Computed values

[r²SCAN (our DFT code, on a learned potential's structure)] (11-21) grain boundary in ruthenium with oxygen occupying interstitial position 3: grain boundary specific resistivity = 0.7049 fΩ m²
[r²SCAN (CP2K, on a learned potential's structure)] a (10-11) grain boundary in Ru with S in hole 2: grain boundary specific resistivity = 0.6875 fΩ m²
[LDA (SIESTA, unrelaxed, basis: double-ζ polarised, transmission mesh ang: 130)] Σ5(310) Mo GB with O_i at site 1: grain boundary specific resistivity = 0.9368 fΩ m²
[r²SCAN (our DFT code, on a learned potential's structure)] S-doped Mo Σ5(310) GB (tight-site substitution): grain boundary specific resistivity = 1.334 fΩ m²
[LDA (SIESTA, on a learned potential's structure, single-ζ)] Cu Σ11(113) GB (4× supercell) with S substituted at its most open site: grain boundary specific resistivity = 0.3933 fΩ m²
[r²SCAN (our DFT code)] Σ19(331) boundary in cobalt with fluorine replacing the host atom at the spacious site: grain boundary specific resistivity = 1.542 fΩ m²
[LDA (CP2K, unrelaxed, minimal basis)] a Σ5(210) grain boundary in Cu: grain boundary specific resistivity = 0.1474 fΩ m²
[LDA (SIESTA, unrelaxed, basis: double-ζ polarised, mesh ang: 28, transmission mesh ang: 130)] a (10-13) grain boundary in Ru: grain boundary specific resistivity = 0.3081 fΩ m²
[LDA (SIESTA, on a learned potential's structure, single-ζ)] Σ = 3 (111) boundary in iridium with O_Ir at the site of large free volume: grain boundary specific resistivity = 0.2441 fΩ m²
[LDA (CP2K, on a learned potential's structure)] Σ3 coincidence site lattice (CSL) boundary on the (111) plane of Mo: grain boundary specific resistivity = 0.7709 fΩ m²
[r²SCAN (our DFT code, on a learned potential's structure)] Ir Σ11(113) GB + P_Ir at the loose site: grain boundary specific resistivity = 1.274 fΩ m²
[r²SCAN (our DFT code, on a learned potential's structure)] W Σ13(510) GB + P_i (site 1) + W vacancy (loose site): grain boundary specific resistivity = 1.536 fΩ m²
[LDA (CP2K, on a learned potential's structure)] Σ = 19 (116) boundary in molybdenum with one carbon atom in each of interstices 1 and 2: grain boundary specific resistivity = 1.114 fΩ m²
[LDA (SIESTA, relaxed, single-ζ)] a Σ5(210) grain boundary in Co with H in hole 2 and H in hole 3 and P for its tight atom: grain boundary specific resistivity = 0.8382 fΩ m²
[LDA (CP2K, unrelaxed, basis: double-ζ polarised)] Σ27(115) grain boundary in Rh with F for its roomy atom and Cl for its tight atom: grain boundary specific resistivity = 0.6391 fΩ m²
[LDA (CP2K, unrelaxed, minimal basis)] second structure of the Σ = 5 (210) boundary in copper with C occupying interstice 1, one O atom in each of interstices 2 and 3, and another C replacing the Cu atom at the roomy site: grain boundary specific resistivity = 1.093 fΩ m²
[LDA (SIESTA, unrelaxed, basis: double-ζ polarised, transmission mesh ang: 130)] Σ = 11 (113) CSL boundary in rhodium with one B atom in each of voids 1 and 2: grain boundary specific resistivity = 0.4476 fΩ m²
[LDA (SIESTA, on a learned potential's structure, single-ζ)] Σ17(410) grain boundary in Ir (structure 2) with S at interstitial site 1 and substitutional S at the large-volume site: grain boundary specific resistivity = 0.8869 fΩ m²
[LDA (SIESTA, unrelaxed, minimal basis)] Σ5(310) copper grain boundary with carbon segregated to interstitial position 2 and the host atom at the spacious site removed: grain boundary specific resistivity = 1.278 fΩ m²
[LDA (CP2K, on a learned potential's structure)] Σ = 3 (112) boundary in tungsten with S_W at the site of large free volume: grain boundary specific resistivity = 2.128 fΩ m²
[LDA (CP2K, unrelaxed, minimal basis)] Ir Σ9(114) grain boundary: grain boundary specific resistivity = 0.4056 fΩ m²
[r²SCAN (our DFT code, on a learned potential's structure)] Σ5(310) W GB with B_i at site 1: grain boundary specific resistivity = 2.241 fΩ m²
[LDA (SIESTA, relaxed, single-ζ)] a Σ11(113) grain boundary in Co with B in hole 1 and H in hole 3: grain boundary specific resistivity = 0.5849 fΩ m²
[LDA (CP2K, on a learned potential's structure)] H-doped W Σ3(112) grain boundary (interstitial sites 1 and 3 both occupied): grain boundary specific resistivity = 1.131 fΩ m²